Calculated properties

optB88-vdW//rev-vdW-DF2 predicts that the surface reaction RuH(ads) → Ru(ads) + H(ads) on Ru(0001) (remark: the same calculation in rev-vdW-DF2 missed its lab check) has a forward activation barrier from the adsorbed reactant of 0.16 eV.
r²SCAN+rVV10//rev-vdW-DF2 gives the decomposition of surface-bound BH2F to surface-bound BHF and hydrogen adatom on Mo(110) (remark: the same calculation in rev-vdW-DF2 missed its lab check) a forward activation barrier from the adsorbed reactant of 0.01 eV and an apparent activation energy relative to the gas-phase reactant of -2.28 eV.